Compound, Space group, Case, Theory, Remark, Result, measured
HgNbRh₂, "I4/mmm, No. 139", +2% equibiaxial strain in (001), HSE12, -, density of states within about 0.2 eV of the Fermi energy 0.312 states/eV per atom; average band velocity magnitude at E_F 6.825 10⁵ m/s; strain energy per atom 8.222 meV/atom; mean in-plane stress σ_∥ (positive = tensile) 3.989 GPa, -
Ag₂CuRu, "P4mm, No. 99", -, r2SCAN, -, "density of states within about 0.2 eV of the Fermi energy 0.944 states/eV per atom; average band velocity magnitude at E_F 3.457 10⁵ m/s; G_VRH 42.91 GPa; E_Hill 117.7 GPa; orientationally averaged unscreened plasma frequency 5.719 eV; ħω_p,ab 6.298 eV", -
AuTi₃Zn₂, "P4mm, No. 99", -, HSE03, -, density of states within about 0.2 eV of the Fermi energy 0.395 states/eV per atom, -
antiperovskite tetramanganese nitride, "Pm3̄m, No. 221", at a pressure of 12 GPa, mBEEF, -, density of states within about 0.2 eV of the Fermi energy 0.886 states/eV per atom; DOS spin polarization near E_F -39.88 %; maximum local spin moment 3.831 μB, "Mn4N (Pm-3m) at ambient pressure: ordered moment 3.9 μB (for Mn, corner Mn site)"
CuGeZn, "F4̄3m, No. 216", -, vdW-DF3-opt1, -, density of states within about 0.2 eV of the Fermi energy 0.309 states/eV per atom; average band velocity magnitude at E_F 10.92 10⁵ m/s, -
Al4Ga, I4/m, on the lattice of Al4Si, r2SCAN, -, density of states within about 0.2 eV of the Fermi energy 0.338 states/eV per atom, -
AgAl₂Co₄Cu, "Cmmm, No. 65", -, PBEsol+SOC, -, density of states within about 0.2 eV of the Fermi energy 1.459 states/eV per atom; maximum local spin moment 1.112 μB; maximum magnitude of the site-projected orbital moment 0.098 μB, -
AuNi, "P4/nmm, No. 129", at a pressure of 8 GPa, LDA+SOC, -, density of states within about 0.2 eV of the Fermi energy 1.106 states/eV per atom; maximum local spin moment 0.389 μB; maximum magnitude of the site-projected orbital moment 0.040 μB, -
CHf₃N₃Ti, "Pmm2, No. 25", using the Hf₃ZrCN₃ cell parameters, PBEsol, "doubtful: the k-mesh, or the interpolation on it, may be too coarse", density of states within about 0.2 eV of the Fermi energy 0.339 states/eV per atom, -
InPPt₅, "P4/mmm, No. 123", -, OFR2, -, density of states within about 0.2 eV of the Fermi energy 0.186 states/eV per atom, -
PdV, "Pmma, No. 51", [100] axis strained uniaxially by +0.75%, AM05, -, density of states within about 0.2 eV of the Fermi energy 1.238 states/eV per atom; average band velocity magnitude at E_F 2.725 10⁵ m/s; strain energy per atom 0.686 meV/atom; uniaxial tensile stress (negative in compression) 2.178 GPa, -
GaInSb₂, "R3m, No. 160", -, optB88-vdW, -, density of states within about 0.2 eV of the Fermi energy 0.050 states/eV per atom, -
Cu₂IrPt, "Fm3̄m, No. 225", -, LDA, -, density of states within about 0.2 eV of the Fermi energy 1.694 states/eV per atom; average band velocity magnitude at E_F 2.425 10⁵ m/s, -
AlGaMg, "Imma, No. 74", -, HISS, -, density of states within about 0.2 eV of the Fermi energy 0.303 states/eV per atom, -
LuSiTi, "P4/nmm, No. 129", -, PBEsol, -, "density of states within about 0.2 eV of the Fermi energy 0.904 states/eV per atom; orientationally averaged unscreened plasma frequency 2.758 eV; ħω_p,ab 3.094 eV; Drude plasma energy ħω_p along the c axis 1.917 eV; directionally averaged resistivity–mean free path product 17.67 10⁻¹⁶ Ω m²; ρ_0λ within the basal plane 14.06 10⁻¹⁶ Ω m²", -
Ir₂RhV, "P4/mmm, No. 123", "(110) plane strained biaxially by +2%, remaining dimensions unchanged", PBEsol, -, density of states within about 0.2 eV of the Fermi energy 0.575 states/eV per atom; average band velocity magnitude at E_F 4.643 10⁵ m/s; strain energy per atom 26.09 meV/atom; mean in-plane stress σ_∥ (positive = tensile) 14.62 GPa, -
NbCrN, P4/nmm, -, SCAN, -, density of states within about 0.2 eV of the Fermi energy 0.372 states/eV per atom, -
F₆LuNi, "R3̄, No. 148", using the LuRhF₆ cell parameters, TM, -, density of states within about 0.2 eV of the Fermi energy 0.456 states/eV per atom; DOS spin polarization near E_F 100 %; maximum local spin moment 0.929 μB, -
vanadium(IV) telluride, "R3m, No. 160", -, r2SCAN+D3(BJ), -, density of states within about 0.2 eV of the Fermi energy 0.214 states/eV per atom; average band velocity magnitude at E_F 1.861 10⁵ m/s; DOS spin polarization near E_F 74.41 %; maximum local spin moment 1.281 μB, -
AlPtY, "P6̄2m, No. 189", -, PBEsol, "doubtful: the average over energy may be far from the value at the Fermi level itself, and can even change the other way", density of states within about 0.2 eV of the Fermi energy 0.638 states/eV per atom, -
AsMo₃, "Pm3̄n, No. 223", -, HSE06, doubtful, density of states within about 0.2 eV of the Fermi energy 0.438 states/eV per atom, -
CoNbSi₂Ti, "I4̄m2, No. 119", at a pressure of 7.5 GPa, PBEsol, -, density of states within about 0.2 eV of the Fermi energy 0.899 states/eV per atom; DOS spin polarization near E_F 8.87 %; maximum local spin moment 0.977 μB, -
CGaGd₃, "Pm3̄m, No. 221", -, HSE03, -, density of states within about 0.2 eV of the Fermi energy 0.371 states/eV per atom; DOS spin polarization near E_F -34.01 %; maximum local spin moment 7.026 μB, -
CaGePtSi₂, "I4mm, No. 107", -, r2SCAN, -, density of states within about 0.2 eV of the Fermi energy 0.258 states/eV per atom, -